amorphous SiO2 with a surface OH density of 4.1 nm⁻², etch step (*O)2SiF2 + PF5(g) → (*O)SiF3 + *OPF4 (PF5 breaking the Si-O back bond; once the site has reacted with 1 HF), at the Si that starts bonded to F at 1.57, F at 1.58, O at 1.59 and O at 1.61 Å, whose 1.59 Å bond breaks, 1.45 nm² cell by rev-vdW-DF2//r2SCAN+rVV10 (remark: r2SCAN+rVV10 missed its lab check on barriers; one patch of a glass that a learned potential made; one site of one small amorphous model; the surface is metastable, as it has a lower form) → activation barrier (from the adsorbed state) 1.24 eV, transition-state energy (relative to the separated reactants) 0.80 eV, reverse barrier 1.31 eV, overall barrier (largest rise from any state to a later one) 1.24 eV
Si(100)(2×1)-H, one H atop each dimer atom, etch step (*Si)2(*SiH)SiH + HF(g) + HF(g) → (*Si)2(*SiH)SiF + HF(g) + H2(g) (HF replacing H, with a second HF as the proton's relay), 1.18 nm² cell by HSE06-D3(BJ)//r2SCAN+rVV10 (remark: r2SCAN+rVV10 missed its lab check on barriers) → activation barrier (from the adsorbed state) 1.33 eV, transition-state energy (relative to the separated reactants) 0.86 eV, reverse barrier (from the adsorbed products) 2.09 eV
bare (100) face of TiN, reaction GaMe3 → C3H8Ga* + H* (by C-H scission, with the H going to the surface's N; GaMe3 = trimethylgallium), 1.16 nm² cell by optB88-vdW//r2SCAN+rVV10 (remark: r2SCAN+rVV10 missed its lab check on barriers) → activation barrier (from the adsorbed state) 1.37 eV, transition-state energy (relative to the separated reactants) 0.04 eV
amorphous InGaZnO4 with 6.9 OH per nm², reaction O-H* + O-Zr(NEtMe)3* → (O)2Zr(NEtMe)2* + HNEtMe (later ligand exchange; following O-H* + Zr(NEtMe)4 → O-Zr(NEtMe)3* + HNEtMe; the grafted Zr is bonded to one O and one OH of the surface), 1.16 nm² cell by RPBE//r2SCAN+rVV10 (remark: r2SCAN+rVV10 missed its lab check on barriers; a higher saddle may lie on the way; may be largely strain; one patch of a glass that a learned potential made; the saddle covers only a later part of the step; the saddle may be that of another motion) → activation barrier (from the start of the path) 0.16 eV
ScF3(100) slab at its fivefold-coordinated site, ligand transfer F* + Hacac → acac* + HF, which hands acac to a top Sc atom (originally bonded to 5 F), 1.62 nm² cell by rev-vdW-DF2//r2SCAN+rVV10 (remark: r2SCAN+rVV10 missed its lab check on barriers; a higher saddle may lie on the way; a lower path may exist) → activation barrier (from the adsorbed state) 1.00 eV, transition-state energy (relative to the separated reactants) -0.62 eV, reverse barrier (from the adsorbed products) 0.90 eV, overall barrier (largest rise from any state to a later one, desorption included) 1.00 eV
clean rhodium (111) surface, reaction NMe2* + H* → HNMe2 (ligand's removal by adsorbed hydrogen; following HNMe2 → NMe2* + H*), 0.99 nm² cell by RPBE//r2SCAN+rVV10 (remark: not checked against measurements; a higher saddle may lie on the way; its electronic state is in doubt; r2SCAN+rVV10's magnetism here may be an artefact) → activation barrier 0.93 eV, reverse barrier (from the adsorbed products) 1.30 eV, overall barrier (largest rise from any state to a later one, desorption included) 0.93 eV
amorphous Si3N4 with 4.3 NH2 and 4.3 NH per nm², reaction RuO4 → RuO4* (in which the surface's Si-N bond parts) at a full inhibitor layer of butylamine (bound by BuNH2 → C4H11N*; 1.7 per nm²), 1.16 nm² cell by r2SCAN+rVV10 (remark: not checked against measurements; from a constrained structure, not a true saddle; its edge-sharing tetrahedra may be unusually reactive; one patch of a glass that a learned potential made; the adsorbed precursor is ionized, so this holds only at about one per cell; the slab has a lower form) → activation barrier (from the adsorbed state) 4.29 eV
am-HfO2 with 6.7 F per nm² of surface, ligand transfer F* + HI → I* + HF, which hands I to a top Hf atom (originally bonded to 5 F and 1 O), 1.19 nm² cell by ωB97M-V//r2SCAN+rVV10 (remark: r2SCAN+rVV10 missed its lab check on barriers; one patch of a glass that a learned potential made; the barrier may be largely the molecule's release from another site; the products lie above the transition state; the saddle covers only part of the step; the surface is metastable, as it has a lower form) → activation barrier (from the adsorbed state) 0.83 eV, transition-state energy (relative to the separated reactants) 0.20 eV, overall barrier (largest rise from any state to a later one, desorption included) 0.85 eV
amorphous Al2O3 with 7.2 OH/nm², reaction Mo(C6H6)2 → Mo(C6H6)* + C6H6 at a full inhibitor layer of acetylacetone (enol) (bound by Hacac + OH* → C5H7O2* + H2O; 3.6 per nm²), 1.11 nm² cell by rev-vdW-DF2//r2SCAN+rVV10 (remark: not checked against measurements; a higher saddle may lie on the way; from a constrained structure, not a true saddle; one patch of a glass that a learned potential made; the slab has a lower form) → activation barrier (from the adsorbed state) 4.74 eV
Ge(111) with a single chlorine atom chemisorbed on each first-layer germanium atom, etch step (*Ge)3GeCl + HF(g) → (*Ge)3GeF + HCl(g) (HF replacing Cl), 1.25 nm² cell by HSE06-D3(BJ)//r2SCAN+rVV10 with a ωB97M-V cluster correction (remark: r2SCAN+rVV10 missed its lab check on barriers) → activation barrier (from the adsorbed state) 1.34 eV, transition-state energy (relative to the separated reactants) 1.22 eV, reverse barrier (from the adsorbed products) 1.04 eV
AlN(10-10) surface with every top-layer Al capped by one NH2 and every top-layer N capped by one H, reaction N-AlMe(OiPr)* + H → N-Al(OiPr)(CH2)* + H2 (hydrogen abstraction by a radical; following N-H* + AlMe2(OiPr) → N-AlMe(OiPr)* + CH4; the grafted Al is bonded to one N and one NH2 of the surface), 0.93 nm² cell by RPBE//r2SCAN+rVV10 (remark: not checked against measurements) → activation barrier (from the adsorbed state) 0.23 eV, transition-state energy (relative to the separated reactants) 0.20 eV, reverse barrier (from the adsorbed products) 0.49 eV
otherwise H-passivated Si(001)-2×1 surface with Ge as the topmost atomic layer, reaction Cl* + H* → HCl(g) (recombinative desorption; both atoms leave one Ge atom) with both atoms from the first of two neighbouring top atoms that aren't dimerised (GeH-Cl and GeH-H), 2.36 nm² cell by HSE06-D3(BJ)//r2SCAN+rVV10 (remark: r2SCAN+rVV10 missed its lab check on barriers) → activation barrier 1.96 eV, reverse barrier (from the adsorbed products) 0.73 eV
otherwise H-covered 4H-SiC(11-20), reaction PH2* → PH* + H* (decomposition of an adsorbed fragment; the group's H moves to a surface C atom that is bonded to its site) at two bonded surface atoms (Si-PH2 and bare C), 1.07 nm² cell by ωB97M-V//r2SCAN+rVV10 with a CCSD(T) cluster correction (remark: r2SCAN+rVV10 missed its lab check on barriers) → activation barrier 1.07 eV, reverse barrier 2.02 eV
bare Ru(0001), reaction Hacac → acac* + H* (by O-H scission; Hacac = acetylacetone (enol)), 1.01 nm² cell by optB88-vdW//r2SCAN+rVV10 (remark: r2SCAN+rVV10 missed its lab check on barriers) → activation barrier (from the adsorbed state) 0.84 eV, transition-state energy (relative to the separated reactants) -0.68 eV
clean Si(001)-2×1 with a single P atom at the nearest non-bonded equivalent surface site, reaction SiH4(g) → SiH3* + H* (dissociative adsorption) at the two atoms of one dimer (bare Si and bare Si), 2.36 nm² cell by rev-vdW-DF2//r2SCAN+rVV10 (remark: r2SCAN+rVV10 missed its lab check on barriers) → activation barrier (from the adsorbed state) 0.30 eV, transition-state energy (relative to the separated reactants) -0.02 eV, reverse barrier 2.07 eV, overall barrier (largest rise from any state to a later one) 0.30 eV